Computed values

1. KNaAuAsO4 in I-4: PBEsol (remark: doubtful: the cell and its end members may not have kept one structure) E_mix (ref. KNa2AsO4 and KAu2AsO4, both I-42m) 4.897 meV/atom